Calculated properties

r2SCAN gives Bi2 Li1 Pt1 (space group P-3m1) an average volume of lithium atoms by Bader partitioning of 3.7 Å³, an average volume of platinum atoms by Bader partitioning of 25.6 Å³ and an average volume of bismuth atoms by Bader partitioning of 31.9 Å³.